Calculated properties

According to one-shot HSE06 on r2SCAN+rVV10 orbitals and geometries, a freestanding Hf0.5Zr0.5O2 membrane with (211) faces and 5 cation layers, derived from the antipolar orthorhombic Pbca polymorph (indexing cell: 10.0 × 5.2 × 5.1 Å, cation order: alternating Hf/Zr planes, HF coverage: 3 per 90 Å² cell on each face) (remark: this method missed its lab check; sensitive to the arrangement of H; the k-mesh can miss a band edge) has an ionisation energy (from the bulk band edge, face with the higher vacuum level) of 8.68 eV and an ionisation energy (from the bulk band edge, face with the lower vacuum level) of 7.99 eV.